r2SCAN with HSE06 band edges gives a B substitutional on In in GaInO4Zn (space group R3m, #160) (in the growth that favours it most, with chemical potentials relative to the elements of -2.19 eV for B and -0.02 eV for In) (remark: not checked against measurements) a formation energy (charge +2, Fermi level at VBM) of 1.68 eV, a formation energy (charge 0, Fermi level at VBM) of 2.96 eV and a ΔH_f (E_F = E_VBM + E_g/2) of 2.96 eV.
hybrid DFT (HSE06) predicts that a Si atom (bonded to 3 O at 1.62 to 1.69 Å and 1 C at 1.85 Å; 2.6 Å from the defect's centre; 0.9 Å into the amorphous SiO2 from the interface at the C face (000-1) of 4H-SiC) at an O vacancy (charge +2; 1.7 Å into the amorphous SiO2 from the interface at the C face (000-1) of 4H-SiC) in a stack of SiO2 on the polar faces of 4H-SiC (remark: one small model of the interface) has a Si IAO charge (ground state) of 1.61 e.
r2SCAN ΔSCF on r2SCAN+rVV10 geometries gives an N atom (bonded to 2 C, and to Si and Ti of the surface) of intact adsorbed pyridine on bare C54-TiSi2(001) (coverage 0.64 per nm²) (remark: not checked against measurements; the thin slab distorts; the surface is metastable, as it has a lower form) a core-level N 1s binding-energy shift (relative to N bonded to 2 C in gaseous pyridine, after adding the adsorbate-free surface's work function) of -2.00 eV, an initial-state part of the N 1s shift (relative to N bonded to 2 C in gaseous pyridine, after adding the adsorbate-free surface's work function) of 1.16 eV and a final-state (screening) part of the N 1s shift (relative to N bonded to 2 C in gaseous pyridine, after adding the adsorbate-free surface's work function) of -3.16 eV.
HSE06 on r2SCAN geometries predicts that a Ga atom (bonded to 4 O; 3.23 Å from the defect) at an O vacancy holding two H (charge 0; as two H on metals; the missing O was bonded to 4 Ga; nearest metals Ga at 1.8 Å, Ga at 2.1 Å, Ga at 2.2 Å, Ga at 2.3 Å and Ga at 3.2 Å) in amorphous Ga2O3 (remark: such values missed their lab check; a learned potential made the glass) has a ⁷¹Ga NMR quadrupolar coupling parameter C_Q of 24.9 MHz.
rev-vdW-DF2 gives As in place of one Al atom 4.0 Å below the Al-terminated Al3Ti(110) surface (remark: this method missed its lab check on pure metals) a reaction energy of As-for-Al substitution by AsH3 gas, with 3/2 H2(g) and solid Al as by-products of -1.21 eV.
RPBE//rev-vdW-DF2 predicts that the reaction Rh(acac)(CO)2* + O* → Rh(CH3C(O)CHC(CH2)O)(CO)2* + OH* on Rh(111) (acac: acetylacetonate) (remark: this method puts whole depositions too far uphill) has a surface reaction energy ΔE, each adsorbate in its own cell of -0.01 eV.
ωB97M-V/SMD//B3LYP-D4 predicts that the intermediate in the aqueous cleavage of the Si-N bond of Si(OH)3-NHSiH3 (a cluster model of silicon nitride) by HF with H3O⁺ (3 further explicit waters, etchant at 1 mol/L, its parts already together, associative path; at this point: adduct) has a Wiberg bond index of the Si–N bond to the leaving group of 0.43, an IAO charge on the central Si atom of 1.91 e, a leaving-nitrogen IAO charge of -0.94 e and a WBI of the newly formed Si–F bond of 0.53.
rev-vdW-DF2 gives the reaction MoOF2* → MoOF* + F* on Mo(110) (remark: this method missed its lab check) an activation barrier relative to the adsorbed reactant of 0.49 eV.
PBEsol on HSE06 geometries gives a vacant Y site in cubic O3Y2 (space group Ia-3, #206) (charge -2, spin 1/2, on the Y site with 6 O at a mean 2.28 Å, about C1 symmetry, nucleus: Y with 6 O at 2.23 to 2.32 Å, 2.3 Å from the atom with the most spin) (remark: this charge is never the stable one; the isotropic part lacks core polarization) a ⁸⁹Y isotropic hyperfine coupling constant of 5.43 MHz and an axial component b of the ⁸⁹Y hyperfine tensor (where A∥ = a + 2b) of -0.42 MHz.
ωB97M-V//ωB97X-D3(BJ) gives the dissociative attachment of a free electron to ZrFCl2 (gas phase, products ZrFCl⁻ and Cl) (remark: not checked against measurements; a ground state's spin is unsure) a thermochemical threshold at 0 K of 4.01 eV.
transition-state theory on optB88-vdW//r2SCAN+rVV10 gives the reaction O-H* + HfCpCl3 → O-HfCl3* + CpH (HfCpCl3 = trichloro(cyclopentadienyl)hafnium) at a full inhibitor layer of bis(dimethylamino)dimethylsilane (bound by SiMe2(NMe2)2 + H* → SiC4H12N* + C2H7N; 2.1 per nm²) on a-SiO2 with a surface OH coverage of 4.1 per nm² (1.45 nm² cell, gas at 10 Pa) (remark: not checked against measurements; an unconfirmed saddle; one patch of a glass that a learned potential made; the slab has a lower form; with estimated vibrations) a log10 of the rate constant from the adsorbed state in s⁻¹ at 250 °C of -8.1.
a mean-field microkinetic model on rev-vdW-DF2 (worse than guessing on published processes) predicts that thermal ALD of MoSi2 on Si-terminated tetragonal MoSi2(112) from Mo((CH3)3CN)2(N(CH3)2)2, then SiH4 (doses: 10 Pa for 2 s then 100 Pa for 10 s, with 5 s purges) (remark: this model missed its lab check; growth from the precursor alone may be false; the model has no sink for the precursor's carbon, so any that stays limits growth; saturation is unsure, as dense layers rebuild the surface; no growth of MoSi2, with solid Si3N4 favoured; that may be false, as this functional puts deposition too far uphill) has a net Mo GPC at 100 °C of 0.00 atoms/nm², a net Si GPC at 100 °C of 0.00 atoms/nm², a net Mo GPC at 400 °C of 0.0064 atoms/nm² and a net Si GPC at 400 °C of 0.013 atoms/nm².
DD-PBE0 predicts that an O vacancy in amorphous In-Ga-Zn oxide (In:Ga:Zn = 10:1:1) (mean over sites) (remark: a learned potential made the glass; not checked against measurements; only 11 of 28 sites gave a value; in r2SCAN it would probably ionise first at most sites; a larger cell would probably lower r2SCAN's barrier at most sites) has a lowest vacancy hopping barrier for a single hop in the 0 charge state of 2.00 eV.
hybrid DFT (HSE06) predicts that Mg on Ga's site with added H near the interface of amorphous SiO2 on amorphous InGaZnO4 (model 2) (3.9 Å into the amorphous InGaZnO4 from interface 1) (remark: one site in one model; this method missed its lab check) has an A_iso(17O) of the atom with the highest spin population, q = +1 of -57.1 MHz.
LAK + Landauer transport gives the hcp Ru(0001) / about 10 Å of melt-quenched TaN / fcc Cu(111) junction (the lowest in energy of 3 small samples, listed from the bottom up, matched at 12:13 surface cells, strained by up to 1.4%, each crystal's close-packed rows turned from the last one's by 16°) (remark: the same calculation in r2SCAN missed its lab check on sharp joins of pure metals; a learned potential made the glass) an area-normalized resistance of 4.98 fΩ m², an average reflection probability R for electrons incident from the lower Ru side of 89.9 %, a mean reflection coefficient for electrons arriving from the top Cu layer of 84.3 % and a conductance per area from the Landauer formula of 0.1748 ×10¹⁵ S/m².
DFT (LDA) gives O-doped wurtzite Al0.75Sc0.25N with O on 6.25% of anion sites and charge-compensating vacancies on 2.08% of cation sites ((0001) film at -1% biaxial strain, one quasi-random Al35Sc12N45O3 cell) (remark: the same calculation in HSE06 missed its lab check) a calculated electronic band gap (counting any defect levels) of 3.30 eV.
r2SCAN+rVV10 gives benzene adsorbed on bare Co(0001) (coverage 1.19 per nm², intact) (remark: this method missed its lab check) a ΔE_ads (negative means binding) of -1.79 eV.
rev-vdW-DF2//r2SCAN+rVV10 gives the reaction [C6H5S]* + Ru(EtCp)2 → EtCp* + [C6H5S]Ru(EtCp) (Ru(EtCp)2 = bis(ethylcyclopentadienyl)ruthenium) at a full inhibitor layer of benzenethiol (bound by PhSH → C6H5S* + ½ H2; 5.4 per nm²) on Cu(111) (clean surface) (1.48 nm² cell) (remark: not checked against measurements; a surface atom is drawn up, over an unknown barrier; an inhibitor lifts off the surface, over an unknown barrier; an unconfirmed saddle) an E_TS relative to the separated reactants of 2.21 eV and a barrier height measured from the adsorbed state of 2.78 eV.
DFT (r2SCAN) gives a Br substitutional on N in wurtzite GaN (space group P63mc, #186) (charge +2) a Br off-site displacement Δr of 0.07 angstrom.
r2SCAN+rVV10 gives tetragonal (P42/nmc) HfO2 (clamped to the polar phase's (111) plane at -1% biaxial strain, in its own lowest orientation) a mean Hf charge state from Bader partitioning, positive for electron loss of 2.74 e and a mean O charge state from Bader partitioning, positive for electron loss of -1.37 e.
DD-RSH-CAM predicts that an As substitutional on F in CaF2 (space group Fm-3m, #225) (remark: a lower state may be missing; an unsure finite-size correction; the carriers may be the host's own; a charge may not be stable; the host's gap may be too wide) has an E(+6/+4) - E_VBM of 3.02 eV and an E_CBM - E(+6/+4) of 10.32 eV.
scalar-relativistic MP2 predicts that an isolated pair of neutral Ga and Kr atoms (lowest electronic state found, relative to the separate atoms) (remark: not checked against measurements) has an interaction energy at a separation of 0.8 Å of 329.6 eV, an interaction energy at a separation of 0.9 Å of 201.4 eV, an interaction energy at a separation of 1 Å of 129.3 eV, an interaction energy at a separation of 1.1 Å of 85.75 eV, an interaction energy at a separation of 1.2 Å of 57.96 eV and an interaction energy at a separation of 1.3 Å of 39.56 eV.
ωB97X-D3(BJ) predicts that gaseous Se(tBu)Cl⁻ (doublet, anion of: (tert-butyl)chloroselenium) has a selenium–carbon distance (centre to ligand) of 1.968 angstrom, a Se-Cl internuclear distance of 2.848 angstrom and a carbon–selenium–chlorine angle of 91 degrees.
rev-vdW-DF2//r2SCAN+rVV10 predicts that AlN(10-10), with one NH2 on each top Al and one H on each top N, after replacing 1.1 NH2 per nm² by F (0.93 nm² cell) has a surface-modification-induced change in vacuum level relative to the electrostatic potential at the slab center of 0.26 eV.